{"compound": "La8As3Se5", "space_group": "R-3m", "method": "DFT-PBEsol", "density of states within about 0.4 eV of the Fermi energy [states/eV per atom]": 0.476}
{"compound": "TiCoPtCu", "space_group": "Pmmm", "system": "Zn substituting for Pt, 1 in 8", "method": "r²SCAN+SOC", "density of states within about 0.4 eV of the Fermi energy [states/eV per atom]": 0.579}
{"compound": "Ba2MgAu4Si3", "space_group": "P-4m2", "system": "Al substitutional on Si (AlSi) (4-fold site), 1 in every 12 substituted", "method": "SOGGA", "density of states within about 0.4 eV of the Fermi energy [states/eV per atom]": 0.445}
{"compound": "alpha-tantalum hemicarbide", "space_group": "P-3m1", "system": "Gd substitutional on Ta (GdTa), 1 in every 18 substituted", "method": "DFT-HSE06", "density of states within about 0.4 eV of the Fermi energy [states/eV per atom]": 0.241, "spin polarization ratio near the Fermi energy [%]": -8.63, "net spin magnetic moment per cell [μ_B]": 7.734, "largest atomic spin magnetic moment [μ_B]": 6.933}
{"compound": "Chevrel-phase YMo6Se8", "system": "neutral interstitial Y (Y(i)), 30-atom supercell", "method": "r²SCAN+rVV10", "density of states within about 0.4 eV of the Fermi energy [states/eV per atom]": 0.210}
{"compound": "Au3GaAl2", "space_group": "P21/m", "method": "HSEsol", "density of states within about 0.4 eV of the Fermi energy [states/eV per atom]": 0.231}
{"compound": "CrRh6Sn", "space_group": "P4/mmm", "system": "neutral vacant Sn site (VSn), 32-atom supercell", "method": "DFT-PBEsol", "density of states within about 0.4 eV of the Fermi energy [states/eV per atom]": 1.032, "spin polarization ratio near the Fermi energy [%]": 10.34, "net spin magnetic moment per cell [μ_B]": 2.543, "largest atomic spin magnetic moment [μ_B]": 1.248}
{"compound": "CoPdGe2Si2", "space_group": "R3m", "system": "Sn substituting for Si (4-fold site), 1 in 8", "method": "r²SCAN+SOC", "density of states within about 0.4 eV of the Fermi energy [states/eV per atom]": 0.290}
{"compound": "TaIr", "space_group": "Pmma", "system": "Cu substitutional on Ta (CuTa) (site 2 of 2), 1 in every 12 substituted", "method": "SG4", "density of states within about 0.4 eV of the Fermi energy [states/eV per atom]": 0.709}
{"compound": "C15 LaFe2", "method": "DFT-r2SCAN", "density of states within about 0.4 eV of the Fermi energy [states/eV per atom]": 0.941, "spin polarization ratio near the Fermi energy [%]": -45.75, "largest atomic spin magnetic moment [μ_B]": 2.639}
{"compound": "CaLa5S8", "space_group": "I-4", "method": "DFT-HSE06", "density of states within about 0.4 eV of the Fermi energy [states/eV per atom]": 0.407}
{"compound": "HfZr2Se2Te4", "space_group": "P1", "system": "Sb substitutional on Te (SbTe) (site 1 of 4), 1 in every 16 substituted", "method": "MGGAC", "density of states within about 0.4 eV of the Fermi energy [states/eV per atom]": 0.173}
{"compound": "CuAuIn", "space_group": "Imma", "method": "OFR2", "density of states within about 0.4 eV of the Fermi energy [states/eV per atom]": 0.320}
{"compound": "strontium iron niobate", "space_group": "Fm-3m", "system": "Ni substitutional on Fe (NiFe), 1 in every 4 substituted", "method": "DFT-PBEsol", "remark": "not the ground state; doubtful: the moment doesn't fit the electron count, so bands are partly filled on this k-mesh", "density of states within about 0.4 eV of the Fermi energy [states/eV per atom]": 0.335, "spin polarization ratio near the Fermi energy [%]": -12.74, "net spin magnetic moment per cell [μ_B]": 12.76, "largest atomic spin magnetic moment [μ_B]": 2.981}
{"compound": "TiCoSi4", "space_group": "R-3m", "system": "Al substituting for Si (6-fold site), 1 in 16", "method": "optPBE-vdW", "density of states within about 0.4 eV of the Fermi energy [states/eV per atom]": 0.369}
{"compound": "Mg6YSc3Co4", "space_group": "Cm", "method": "DFT-r2SCAN", "density of states within about 0.4 eV of the Fermi energy [states/eV per atom]": 0.721, "mixing energy relative to Mg3Y2Co2 and Mg3Sc2Co2 in the Cmmm structure [meV/atom]": 11.67}